When C on B's site next to a vacancy of B in BN (F-43m) (charge 0, spin 1, about Cs symmetry, nucleus: B with 4 N at 1.51 to 1.60 Å, 4.01 Å from the atom with the most spin, mean of 2 alike) is calculated with DFT-HSE06, the nuclear quadrupole coupling constant of ¹¹B is -0.68 MHz, the EFG asymmetry parameter η is 0.60, the site spin magnetisation (Voronoi-cell integration) is -0.003 electrons, the Ns↑ − Ns↓ in the atom's PAW sphere is -0.003 electrons and the PAW-sphere p spin population of the atom is -0.009 electrons.